DFT results

Formula	Symmetry	System	Theory	Remark	Result
cobalt diarsenide	Pnnm	-	DFT-PBEsol	-	density of states within about 0.2 eV of the Fermi level 0.345 states/eV per atom
RuCo₂Si₆	P-3m1	-3% uniaxial strain along [0001]	DFT-PBE	-	density of states within about 0.2 eV of the Fermi level 0.389 states/eV per atom
ZrNb2MoN4	Cm	-	WC	-	density of states within about 0.2 eV of the Fermi level 0.321 states/eV per atom
C11b CuZr₂	-	-	DFT-PBE	-	density of states within about 0.2 eV of the Fermi level 0.604 states/eV per atom
CoNiSi₂	Pmm2	+3% shear strain between [001] and [010]	DFT-PBEsol	-	density of states within about 0.2 eV of the Fermi level 0.412 states/eV per atom; mean Fermi velocity 3.620 10⁵ m/s; spin polarisation near the Fermi level -24.41 %; largest spin moment on one atom 0.281 μB
Ta₄C₃N	Pm-3m	-	DFT-PBEsol	doubtful	density of states within about 0.2 eV of the Fermi level 0.321 states/eV per atom
TaNbAsP	Imm2	-0.75% biaxial strain in the (001) plane	DFT-PBE	doubtful: the average over energy may be far from the value at the Fermi level itself, and can even change the other way	density of states within about 0.2 eV of the Fermi level 0.167 states/eV per atom
HfZrNbN₃	Imm2	+2% uniaxial strain along [100]	DFT-PBE	-	density of states within about 0.2 eV of the Fermi level 0.314 states/eV per atom; energy relative to the unstrained cell 5.009 meV/atom; uniaxial stress, positive in tension 6.981 GPa